| compound | symmetry | system | theory | theoretical band gap [eV] |
|---|---|---|---|---|
| tetragonal Zr4NiGa | P4/mcc, tetragonal | external pressure of 6 GPa | LAK | 0.00 |
| ScWCr | Imma | - | PBEsol+DMFT | 0.00 |
| awaruite (Ni3Fe) | - | - | PBEsol+SOC | 0.00 |
| trigonal Na3CrI6 | P-31c, trigonal | - | PBE0 | 2.87 |
| cubic Fe7Al | Fm-3m, cubic | - | revTPSS | 0.00 |
| rhombohedral NaBiAg2Cl6 | R3, rhombohedral | external pressure of 6 GPa | DD-RSH-CAM | 5.16 |
| monoclinic Mg2Cd2ZnSe5 | Cm, monoclinic | - | r2SCAN | 1.97 |
| rhombohedral BaCuZn2 | R-3m, rhombohedral | - | vdW-DF-C09 | 0.00 |